{"formula": "magnesium zinc oxide Mg3ZnO4", "sg": "Cmmm", "xc": "r2SCAN", "nearest-neighbour Mg–O distance [angstrom]": 2.09, "nearest-neighbour Zn–O distance [angstrom]": 2.13}
{"formula": "PbNa2At4", "sg": "Cmmm", "xc": "r²SCAN+rVV10", "electron effective mass m* [mₑ]": 0.35}